r2SCAN meta-GGA predicts that an O atom (bonded to 1 In, 1 Ga and 2 Zn; 2.64 Å from the defect) at an O vacancy holding two H (charge 0; as two H on metals; the missing O was bonded to 1 Ga and 3 Zn; nearest metals Zn at 1.7 Å, Zn at 1.9 Å, Zn at 2.5 Å, Ga at 3.1 Å and In at 3.4 Å) in amorphous InGaZnO4 (remark: not checked against measurements; a learned potential made the glass; with the core hole its sign may differ) has an initial-state O 1s binding energy relative to the average for oxygen in the defect-free film of 0.73 eV and a change in the atom's initial-state O 1s binding energy on introducing the defect of 0.02 eV.
RPBE//r2SCAN+rVV10 predicts that the reaction O-SiMe2(NMe2)* + OH → O-SiMe2(NMeCH2)* + H2O (hydrogen abstraction by a radical; following O-H* + SiMe2(NMe2)2 → O-SiMe2(NMe2)* + HNMe2; the grafted Si is bonded to one O of the surface) on α-cristobalite SiO2(101) with 4.9 single silanols per nm² (1.63 nm² cell) (remark: not checked against measurements) has a reaction energy from separated reactants to separated products of -1.15 eV, an energy of the adsorbed products relative to the separated reactants, before desorption of -1.29 eV and a desorption energy E_des (gaseous product) of 0.13 eV.
harmonic transition-state theory on RPBE//rev-vdW-DF2 predicts that splitting of CCHCHCHC* into co-products CHCHC* and CHC* on the (0001) face of ruthenium has a lg(k_fwd/s⁻¹) at 200 °C of -5.2, a lg(k_fwd/s⁻¹) at 300 °C of -2.0, a lg(k_fwd/s⁻¹) at 400 °C of 0.3 and a log10(k_rev/s⁻¹) at 300 °C, per site at unit coverages of 2.5.
DD-PBE0 on HSE06 geometries predicts that a substitutional C impurity at the O site (C_O) in hafnium oxide HfO₂ (Pca2₁, No. 29) (charge +3, spin 1/2, on the O site with 4 Hf at a mean 2.18 Å, about C1 symmetry, nucleus: Hf with 7 O at 2.03 to 2.28 Å, 4.77 Å from the atom with the most spin) (remark: the electron may be partly the host's own) has a net spin within the atom's Voronoi cell of 0.004 electrons.